Formula; Symmetry; System; Method; Result
In5AlP3Sb3; Amm2; +2.4% uniaxial strain along [010]; PBEsol; "electronic density of states near the Fermi level (within about 0.4 eV) 0.376 states/eV per atom; strain energy Es 4.752 meV/atom; σ (uniaxial, tension positive) 2.680 GPa"
tetragonal HfWO4; No. 129; -1% biaxial strain in the (001) plane; LDA; electronic density of states near the Fermi level (within about 0.4 eV) 0.713 states/eV per atom
orthorhombic BAlPSb; No. 25; -; r2SCAN; electronic density of states near the Fermi level (within about 0.4 eV) 0.258 states/eV per atom
orthorhombic MgCo2AsP; No. 42; I4mm order; HSE06; electronic density of states near the Fermi level (within about 0.4 eV) 0.410 states/eV per atom
SrAg2IrF8; P2/m; -; PBEsol; "electronic density of states near the Fermi level (within about 0.4 eV) 0.503 states/eV per atom; spin polarization around the Fermi energy -26.27 %; maximum local spin moment 0.523 μB"
rhombohedral Cr3Mo3Si2; No. 148; -; PBEsol; electronic density of states near the Fermi level (within about 0.4 eV) 0.614 states/eV per atom
monoclinic Sn3Bi2Se3Te3; No. 12; +2% biaxial strain in the (010) plane; PBEsol; "electronic density of states near the Fermi level (within about 0.4 eV) 0.314 states/eV per atom; strain energy Es 7.774 meV/atom; mean biaxial stress (tension positive) 2.026 GPa"
tetragonal ordered Ta0.5Nb0.5Zn2Tl; No. 123; +1% biaxial strain in the (110) plane, other dimensions held; WC; electronic density of states near the Fermi level (within about 0.4 eV) 0.327 states/eV per atom
orthorhombic Nb2V2PdIn; No. 35; -2.4% uniaxial strain along [010], other dimensions held; PBEsol; "electronic density of states near the Fermi level (within about 0.4 eV) 0.807 states/eV per atom; strain energy Es 9.008 meV/atom; σ (uniaxial, tension positive) -7.287 GPa"
monoclinic Mo16AgAu; No. 12; +1.6% uniaxial strain along [100]; HSE12; electronic density of states near the Fermi level (within about 0.4 eV) 0.595 states/eV per atom
orthorhombic Fe3Ir3Co8; No. 65; -3% uniaxial strain along [010]; r2SCAN; "electronic density of states near the Fermi level (within about 0.4 eV) 0.782 states/eV per atom; spin polarization around the Fermi energy -51.09 %; maximum local spin moment 3.129 μB"
Ti4S5Te3; Pm; -; r2SCAN+D3(BJ); electronic density of states near the Fermi level (within about 0.4 eV) 0.351 states/eV per atom
rhombohedral Pd4CdO8; No. 166; -; r2SCAN; electronic density of states near the Fermi level (within about 0.4 eV) 0.623 states/eV per atom
orthorhombic Fe2BC3; No. 42; on the lattice of Ru2BC3; PBEsol; "electronic density of states near the Fermi level (within about 0.4 eV) 0.697 states/eV per atom; spin polarization around the Fermi energy -63.66 %; maximum local spin moment 2.477 μB"
monoclinic CuWSe4; No. 13; -; r2SCAN; electronic density of states near the Fermi level (within about 0.4 eV) 0.489 states/eV per atom
tetragonal SrLaVO4; No. 107; -; r2SCAN; "electronic density of states near the Fermi level (within about 0.4 eV) 0.230 states/eV per atom; spin polarization around the Fermi energy 99.03 %; maximum local spin moment 1.544 μB; E − E(Cmmm) -3.73 meV/atom"